First-principles data

Ge(111):H with one H on every top-layer Ge atom, after uptake of 1.6 HF per nm² (A = 1.25 nm² per surface cell) was studied in r²SCAN+rVV10 (remark: a rebuilt layer, which a real surface needn't reach; from a provisional projection), where its mean ICOHP of the intact back bonds to Ge before the modification (surface Ge bonded to 1 F of the added atoms) equals -5.29 eV and its mean ICOHP of the intact back bonds to Ge after the modification (surface Ge bonded to 1 F of the added atoms) equals -5.29 eV.